Formula  Symmetry  Method  Position of the Cr³⁺ ⁴T_2 absorption band [eV]  ⁴A2→⁴T1(F) transition energy of Cr³⁺ [eV]
Ga4(P2O7)3  P2_12_12, no. 18  NEVPT2  1.90  2.89
K2GaIO6  Fm-3m  NEVPT2  1.38  2.22
Ba4Ga2TiTeO12  C2/m, no. 12  NEVPT2  1.53  2.42
RbScF4  Cmcm, no. 63  NEVPT2  1.75  2.87